First-principles data

Q: What does HSE06 give for ScNaSe₂ (P6₃/mmc, #194)?
A: The calculated direct band gap is 3.011 eV.

Q: What does HSE06 give for anticotunnite lithium oxide (-1.5% uniaxial strain along [001]) (remark: doubtful: the differences between the cells may be largely numerical noise or rounding)?
A: The average electron effective mass is 0.77 m_e.

Q: What does SevenNet-0 (machine-learned potential) give for Pt₃Mo (Pm3̄m, #221) (-0.75% biaxial strain in the (001) plane)?
A: The strain energy is 0.871 meV/atom and the avg. in-plane stress (+ = tension) is -1.203 GPa.

Task: estimate the HSE06 result for Al₆NP₄As (P3m1, #156) (at 6 GPa).
Answer: a-axis length 3.696 angstrom, c 18.26 angstrom, density ρ 2.880 g cm⁻³, average nearest-neighbor distance ⟨dNN⟩ 2.217 angstrom, distance from aluminum to the closest atom in its first coordination shell 1.862 angstrom and maximum distance from Al to its first-shell neighbors 2.377 angstrom

Q: What does TM give for WNb₂Hf₂C₅ (R3m, #160) (+1.6% biaxial strain in the (0001) plane)?
A: The calculated bandgap energy is 0.00 eV.

Q: What does PBEsol give for LiGeP (R3m, #160)?
A: The c33 is 51.09 GPa, the c44 is 15.10 GPa, the Poisson's ratio (Voigt–Reuss–Hill average) is 0.242, the vL (polycrystal) is 4.919 km/s, the vt (polycrystal) is 2.871 km/s and the elastic-constant Debye temperature TD is 358.7 K.

Q: What does r2SCAN give for dinickel germanide (Ni₂Ge) (P6̄2m, #189) (remark: doubtful)?
A: The bulk modulus B is 177 GPa.

Q: What does SevenNet-0 (machine-learned potential) give for SnMg₆SSe₆ (R3m, #160)?
A: The lowest zone-center optical phonon frequency (negative if imaginary) is 33.33 1/cm.